Q: What does r²SCAN give for the Cl interstitial in V (Im-3m) (at 1 bar Cl2, assuming no compound formation) (remark: not checked against measurements; run without spin, though r2SCAN would give the crystal moments)?
A: The log10 of the solubility in Cl atoms per host atom (100 °C) is -15.1, the log10 of the solubility in Cl atoms per host atom (400 °C) is -10.4 and the log10 of the solubility in Cl atoms per host atom (800 °C) is -8.2.

Task: estimate the r²SCAN+rVV10 on rescaled r²SCAN geometries result for Cl trapped at a vacancy in Ag (Fm-3m) (vacancies in equilibrium, under 1 bar each of HCl and H2, if no compound forms) (remark: not checked against measurements).
Answer: log10 of the solubility in Cl atoms per host atom (100 °C) -15.1, log10 of the solubility in Cl atoms per host atom (400 °C) -10.1 and log10 of the solubility in Cl atoms per host atom (800 °C) -7.7